Q: What does HISS give for the Fe interstitial in β-trisilicon tetranitride (P6₃/m) (μ_tot(q = -2) = 2 μB, μ_tot(q = -3) = 1 μB) (remark: the same atoms are lower as another defect; may be a broken-symmetry spin state; such values missed their lab check)?
A: The E(q = -2, Req of q = -3) − E(q = -2, Req of q = -2) is 0.91 eV, the Huang-Rhys parameter for charge state -2, from the relaxed geometry of charge state -3 is 23, the accepting-mode phonon energy ħΩ for charge state -2, along the -2/-3 configuration coordinate is 32 meV, the E(q = -3, Req of q = -2) − E(q = -3, Req of q = -3) is 0.82 eV, the Huang-Rhys parameter for charge state -3, from the relaxed geometry of charge state -2 is 21 and the accepting-mode phonon energy ħΩ for charge state -3, along the -2/-3 configuration coordinate is 32 meV.

Q: What does HISS give for a substitutional Cr impurity at the Ga site in zinc blende gallium monoarsenide (F-43m) (μ_tot(q = 0) = 3 μB, μ_tot(q = -1) = 4 μB) (remark: such values missed their lab check)?
A: The E(q = 0, Req of q = -1) − E(q = 0, Req of q = 0) is 0.15 eV, the Huang-Rhys parameter for charge state 0, from the relaxed geometry of charge state -1 is 11, the accepting-mode phonon energy ħΩ for charge state 0, along the 0/-1 configuration coordinate is 14 meV, the E(q = -1, Req of q = 0) − E(q = -1, Req of q = -1) is 0.15 eV, the Huang-Rhys parameter for charge state -1, from the relaxed geometry of charge state 0 is 10 and the accepting-mode phonon energy ħΩ for charge state -1, along the 0/-1 configuration coordinate is 14 meV.

Q: What does DFT (r2SCAN) give for interstitial vanadium (V, which isn't a vacancy) in zinc-blende SiGe (F-43m) (an ordered alloy, net spin 3 μB at charge +2 and 4 μB at charge +1) (remark: such values missed their lab check)?
A: The E(q = +2, Req of q = +1) − E(q = +2, Req of q = +2) is 0.01 eV, the Huang-Rhys parameter for charge state +2, from the relaxed geometry of charge state +1 is 0.56, the accepting-mode phonon energy ħΩ for charge state +2, along the +2/+1 configuration coordinate is 24 meV, the E(q = +1, Req of q = +2) − E(q = +1, Req of q = +1) is 0.01 eV, the Huang-Rhys parameter for charge state +1, from the relaxed geometry of charge state +2 is 0.56 and the accepting-mode phonon energy ħΩ for charge state +1, along the +2/+1 configuration coordinate is 24 meV.

Task: estimate the HISS result for a native O interstitial in corundum (aluminum(III) oxide) (μ_tot(q = +1) = 1 μB, μ_tot(q = 0) = 0 μB) (remark: such values missed their lab check).
Answer: E(q = +1, Req of q = 0) − E(q = +1, Req of q = +1) 1.78 eV, Huang-Rhys parameter for charge state +1, from the relaxed geometry of charge state 0 38, accepting-mode phonon energy ħΩ for charge state +1, along the +1/0 configuration coordinate 41 meV, E(q = 0, Req of q = +1) − E(q = 0, Req of q = 0) 1.92 eV, Huang-Rhys parameter for charge state 0, from the relaxed geometry of charge state +1 31 and accepting-mode phonon energy ħΩ for charge state 0, along the +1/0 configuration coordinate 56 meV

Q: What does HISS give for a substitutional Si impurity at the Hf site in monoclinic hafnium(IV) oxide (P2₁/c) (μ_tot(q = +1) = 1 μB, μ_tot(q = 0) = 0 μB) (remark: such values missed their lab check)?
A: The E(q = +1, Req of q = 0) − E(q = +1, Req of q = +1) is 1.33 eV, the Huang-Rhys parameter for charge state +1, from the relaxed geometry of charge state 0 is 40, the accepting-mode phonon energy ħΩ for charge state +1, along the +1/0 configuration coordinate is 28 meV, the E(q = 0, Req of q = +1) − E(q = 0, Req of q = 0) is 1.67 eV, the Huang-Rhys parameter for charge state 0, from the relaxed geometry of charge state +1 is 47 and the accepting-mode phonon energy ħΩ for charge state 0, along the +1/0 configuration coordinate is 32 meV.

Task: estimate the DD-r2SCAN result for the W interstitial in alpha-gallium mononitride (total spin moment of 0 μB in the +4 charge state and 1 μB in the +3 charge state, with a metastable structure in the +3 charge state) (remark: such values missed their lab check).
Answer: E(q = +4, Req of q = +3) − E(q = +4, Req of q = +4) 0.92 eV, Huang-Rhys parameter for charge state +4, from the relaxed geometry of charge state +3 33, accepting-mode phonon energy ħΩ for charge state +4, along the +4/+3 configuration coordinate 25 meV, E(q = +3, Req of q = +4) − E(q = +3, Req of q = +3) 0.98 eV, Huang-Rhys parameter for charge state +3, from the relaxed geometry of charge state +4 34 and accepting-mode phonon energy ħΩ for charge state +3, along the +4/+3 configuration coordinate 25 meV

Task: estimate the hybrid DFT (HSE06) result for Mg on Si's site next to Sn on Si's site in α-quartz SiO2 (P3221) (net spin 2 μB at charge +2 and 1 μB at charge +1, in a metastable form at charge +1) (remark: it has rearranged away from the named sites; the same atoms are lower as another defect; from an extrapolated curve; such values missed their lab check).
Answer: E(q = +2, Req of q = +1) − E(q = +2, Req of q = +2) 1.32 eV and Huang-Rhys parameter for charge state +2, from the relaxed geometry of charge state +1 33

Task: estimate the hybrid DFT (HSE06) result for a substitutional In impurity at the Si site in 4H-carborundum (P6₃mc) (Si_h site, net magnetic moment 1 μB when the charge is 0 and 0 μB when it is -1) (remark: such values missed their lab check).
Answer: E(q = 0, Req of q = -1) − E(q = 0, Req of q = 0) 0.23 eV, Huang-Rhys parameter for charge state 0, from the relaxed geometry of charge state -1 3.5, accepting-mode phonon energy ħΩ for charge state 0, along the 0/-1 configuration coordinate 53 meV, E(q = -1, Req of q = 0) − E(q = -1, Req of q = -1) 0.31 eV, Huang-Rhys parameter for charge state -1, from the relaxed geometry of charge state 0 4.3 and accepting-mode phonon energy ħΩ for charge state -1, along the 0/-1 configuration coordinate 62 meV

Task: estimate the DD-r2SCAN result for a substitutional N impurity at the O site in indium gallium zinc oxide (P2/m) (ordered cation arrangement, O site bonded to 3 In and 1 Zn at 2.12 Å on average, net magnetization 0 μB (q = +5), 1 μB (q = +4)) (remark: it has rearranged away from the named sites; an unsure charge correction; such values missed their lab check).
Answer: E(q = +5, Req of q = +4) − E(q = +5, Req of q = +5) 1.53 eV, Huang-Rhys parameter for charge state +5, from the relaxed geometry of charge state +4 47, accepting-mode phonon energy ħΩ for charge state +5, along the +5/+4 configuration coordinate 29 meV, E(q = +4, Req of q = +5) − E(q = +4, Req of q = +4) 1.68 eV, Huang-Rhys parameter for charge state +4, from the relaxed geometry of charge state +5 51 and accepting-mode phonon energy ħΩ for charge state +4, along the +5/+4 configuration coordinate 30 meV

Task: estimate the HISS result for a Ni substitutional in diamond (carbon) (μ_tot(q = -1) = 3 μB, μ_tot(q = -2) = 2 μB) (remark: such values missed their lab check).
Answer: E(q = -1, Req of q = -2) − E(q = -1, Req of q = -1) 0.21 eV, Huang-Rhys parameter for charge state -1, from the relaxed geometry of charge state -2 4.5, accepting-mode phonon energy ħΩ for charge state -1, along the -1/-2 configuration coordinate 46 meV, E(q = -2, Req of q = -1) − E(q = -2, Req of q = -2) 0.19 eV, Huang-Rhys parameter for charge state -2, from the relaxed geometry of charge state -1 4.2 and accepting-mode phonon energy ħΩ for charge state -2, along the -1/-2 configuration coordinate 45 meV

Task: estimate the HISS result for Ni on Ge's site in diamond-cubic Ge (Fd-3m) (net spin 2 μB at charge 0 and 1 μB at charge -1) (remark: the spin is unsure; from an extrapolated curve; such values missed their lab check).
Answer: E(q = 0, Req of q = -1) − E(q = 0, Req of q = 0) 0.11 eV and Huang-Rhys parameter for charge state 0, from the relaxed geometry of charge state -1 9.6

Q: What does DFT (r2SCAN) give for a Co substitutional in c-elemental silicon (μ_tot(q = 0) = 1 μB, μ_tot(q = -1) = 2 μB) (remark: may be a broken-symmetry spin state; such values missed their lab check)?
A: The E(q = 0, Req of q = -1) − E(q = 0, Req of q = 0) is 0.08 eV, the Huang-Rhys parameter for charge state 0, from the relaxed geometry of charge state -1 is 4.1, the accepting-mode phonon energy ħΩ for charge state 0, along the 0/-1 configuration coordinate is 20 meV, the E(q = -1, Req of q = 0) − E(q = -1, Req of q = -1) is 0.09 eV, the Huang-Rhys parameter for charge state -1, from the relaxed geometry of charge state 0 is 4.8 and the accepting-mode phonon energy ħΩ for charge state -1, along the 0/-1 configuration coordinate is 20 meV.

Q: What does HISS give for Cr on Ga's site in β-Ga2O3 (C2/m) (on the Ga site with 4 O neighbours at a mean 1.84 Å, net spin 1 μB at charge +2 and 2 μB at charge +1, in a metastable form at charge +1) (remark: such values missed their lab check)?
A: The E(q = +2, Req of q = +1) − E(q = +2, Req of q = +2) is 1.28 eV, the Huang-Rhys parameter for charge state +2, from the relaxed geometry of charge state +1 is 24, the accepting-mode phonon energy ħΩ for charge state +2, along the +2/+1 configuration coordinate is 48 meV, the E(q = +1, Req of q = +2) − E(q = +1, Req of q = +1) is 1.36 eV, the Huang-Rhys parameter for charge state +1, from the relaxed geometry of charge state +2 is 26 and the accepting-mode phonon energy ħΩ for charge state +1, along the +2/+1 configuration coordinate is 48 meV.

Task: estimate the DD-r2SCAN result for the P vacancy in zinc blende indium monophosphide (μ_tot(q = +3) = 0 μB, μ_tot(q = +2) = 1 μB) (remark: one charge is never the lowest (negative U); such values missed their lab check).
Answer: E(q = +3, Req of q = +2) − E(q = +3, Req of q = +3) 0.52 eV, Huang-Rhys parameter for charge state +3, from the relaxed geometry of charge state +2 54, accepting-mode phonon energy ħΩ for charge state +3, along the +3/+2 configuration coordinate 9 meV, E(q = +2, Req of q = +3) − E(q = +2, Req of q = +2) 0.47 eV, Huang-Rhys parameter for charge state +2, from the relaxed geometry of charge state +3 49 and accepting-mode phonon energy ħΩ for charge state +2, along the +3/+2 configuration coordinate 9 meV

Q: What does DD-RSH-CAM give for a substitutional Sb impurity at the Mo site in 2H-molybdenum(IV) telluride (P6₃/mmc) (remark: unreliable, as a larger cell changes the relaxation energy greatly; this method missed its lab check on levels)?
A: The reorganization energy for electron capture by the q = 0 defect is 0.07 eV.

Task: estimate the hybrid DFT (HSE06) result for a substitutional P impurity at the O site in bixbyite diindium trioxide (Ia-3) (μ_tot(q = +4) = 1 μB, μ_tot(q = +3) = 0 μB) (remark: it has rearranged away from the named sites; one charge is never the lowest (negative U); such values missed their lab check).
Answer: E(q = +4, Req of q = +3) − E(q = +4, Req of q = +4) 1.10 eV and E(q = +3, Req of q = +4) − E(q = +3, Req of q = +3) 0.79 eV

Task: estimate the DFT (r2SCAN) result for Sn on Al's site in wurtzite AlN (P63mc) (net spin 1 μB at charge 0 and 0 μB at charge -1) (remark: one charge is never the lowest (negative U); such values missed their lab check).
Answer: E(q = 0, Req of q = -1) − E(q = 0, Req of q = 0) 1.22 eV, Huang-Rhys parameter for charge state 0, from the relaxed geometry of charge state -1 32, accepting-mode phonon energy ħΩ for charge state 0, along the 0/-1 configuration coordinate 34 meV, E(q = -1, Req of q = 0) − E(q = -1, Req of q = -1) 1.26 eV, Huang-Rhys parameter for charge state -1, from the relaxed geometry of charge state 0 24 and accepting-mode phonon energy ħΩ for charge state -1, along the 0/-1 configuration coordinate 47 meV